Compound & Symmetry & System & Functional & Remark & Result \\
\hline
bare Si0.5Ge0.5(100), with buckled dimers (p(2×2)) & - & Cl atom (in Cl3Si; bonded to Si; one of 3 alike) of reacted SiCl4 (split into Cl3Si (on Ge) and Cl (on Si)), coverage 0.82 per nm² & r2SCAN on r2SCAN+rVV10 geometries & one random arrangement of the alloy; other products may be lower & Bader charge of Cl (ground state) -0.74 e; Bader charge of Cl (with the core hole, counting its charge) 0.00 e; adsorbate's gain of Bader electrons with the core hole (which overstates the charge transfer) 0.36; range of the initial-state Cl 2p3/2 shifts over the like atoms (highest less lowest) 0.09 eV \\
single Cl atom inserted into amorphous Ta$_{50}$N$_{32}$O$_{18}$ & - & in one cell, at the most stable site, with nearby atoms Ta 2.56, Ta 2.58, O 2.78, O 2.90, O 2.91, Ta 3.13 Å away & r²SCAN & a most stable site has a host atom moved to another place, and a lower one may have been missed; a learned potential made the glass & Bader charge of Cl -0.65 e; rough partial volume of Cl 7.7 Å³; largest displacement of a host atom (one of O) 4.06 Å \\
TiO$_2$(001) (anatase, hydroxylated, terminal OH at 4.7 nm⁻²) & - & Cl atom (bonded to Mo) of intact adsorbed MoO2Cl2, at a coverage of 0.78/nm² & r2SCAN on r2SCAN+rVV10 geometries & the real surface's full reconstruction is left out & Bader charge of Cl (ground state) -0.45 e; Bader charge of Cl (with the core hole, counting its charge) 0.14 e; adsorbate's gain of Bader electrons with the core hole (which overstates the charge transfer) 0.26 \\
orthorhombic rhodium silicide & Pnma & chlorine trapped by the silicon vacancy, Cl coordinated by 6 Rh and 2 Si & r²SCAN & - & Bader charge of Cl -0.48 e; Bader volume of Cl 15.1 Å³ \\
bare (111)-oriented platinum surface & - & Cl atom (bonded to 3 Pt of the surface; one of 2 alike) of the adsorbed product of the step TiCl3* → TiCl2* + Cl* (earlier: TiCl4 dissociates at its bond to Cl), at a coverage of 0.94/nm² & r2SCAN on r2SCAN+rVV10 geometries & the program warned about the relaxation's electronic state; the product may have lower forms & Bader charge of Cl (ground state) -0.30 e; Bader charge of Cl (with the core hole, counting its charge) 0.04 e; adsorbate's gain of Bader electrons with the core hole (which overstates the charge transfer) 0.70 \\
clean m-ZrO$_2$($\bar{1}$11) & - & Cl atom (bonded to Mo; Cl-Mo 2.28 Å) of intact adsorbed MoOCl4, at a coverage of 0.75/nm² & r2SCAN on r2SCAN+rVV10 geometries & partly dissociated, with a bond stretched by over 18% & Bader charge of Cl (ground state) -0.45 e; Bader charge of Cl (with the core hole, counting its charge) 0.11 e; adsorbate's gain of Bader electrons with the core hole (which overstates the charge transfer) 0.23 \\
germanium (100) surface (2×1) whose dimers each carry one hydrogen atom and one OH group, with all the groups on the same side of the row & - & Cl atom (bonded to Mo; one of 2 alike) of intact adsorbed MoO2Cl2, at a coverage of 0.78/nm² & r2SCAN on r2SCAN+rVV10 geometries & - & Bader charge of Cl (ground state) -0.53 e; range of the initial-state Cl 2p3/2 shifts over the like atoms (highest less lowest) 0.16 eV \\
amorphous Si$_2$N$_2$O slab with 1.7 NH$_2$/nm², 3.4 OH/nm² and 3.4 NH/nm² on its surface & - & Cl atom (bonded to Zr; one of 4 alike) of intact adsorbed ZrCl4, at a coverage of 0.85/nm² & r2SCAN on r2SCAN+rVV10 geometries & one small patch, and a learned potential made the glass; the surface is metastable, as it has a lower form & Bader charge of Cl (ground state) -0.60 e; Bader charge of Cl (with the core hole, counting its charge) 0.09 e; adsorbate's gain of Bader electrons with the core hole (which overstates the charge transfer) 0.13; range of the initial-state Cl 2p3/2 shifts over the like atoms (highest less lowest) 0.19 eV \\
pristine α-Al$_2$O$_3$(0001) & - & Cl atom (in Cl2OW; bonded to W, and to Al of the surface) of reacted WOCl4 (split into Cl2OW (on Al and O) and 2 × Cl (on Al)), at a coverage of 0.73/nm² & r2SCAN on r2SCAN+rVV10 geometries & other products may be lower & Bader charge of Cl (ground state) -0.70 e; Bader charge of Cl (with the core hole, counting its charge) 0.02 e; adsorbate's gain of Bader electrons with the core hole (which overstates the charge transfer) 0.23 \\
(2×1)-reconstructed Si(100) surface with each dimer atom capped by one H & - & Cl atom (in Cl4HMo; bonded to Mo; 2.3 Å above the adsorbate-free surface's top heavy atom; one of 3 alike) of reacted MoOCl4 (split into Cl4Mo (on H) and O (on Si)), at a coverage of 0.85/nm² & r2SCAN on r2SCAN+rVV10 geometries & other products may be lower & Bader charge of Cl (ground state) -0.49 e; Bader charge of Cl (with the core hole, counting its charge) 0.07 e; adsorbate's gain of Bader electrons with the core hole (which overstates the charge transfer) 0.16 \\
single Cl atom inserted into amorphous W$_{36}$Si$_{14}$N$_{50}$ & - & in one cell, at the most stable site, with nearby atoms W 2.51, N 2.67, N 2.69, W 2.72, N 2.82 Å away & r²SCAN & a learned potential made the glass & Bader charge of Cl -0.58 e; rough partial volume of Cl 6.9 Å³; largest displacement of a host atom (one of N) 1.07 Å \\
pristine CoSi$_2$(111) terminated by a complete Si–Co–Si triple layer & - & Cl atom (bonded to Al, and to Si of the surface; one of 2 alike) of intact adsorbed AlMeCl2, at a coverage of 0.91/nm² & r2SCAN on r2SCAN+rVV10 geometries & at best metastable, as a reacted form is lower & Bader charge of Cl (ground state) -0.78 e; Bader charge of Cl (with the core hole, counting its charge) -0.11 e; adsorbate's gain of Bader electrons with the core hole (which overstates the charge transfer) 0.43 \\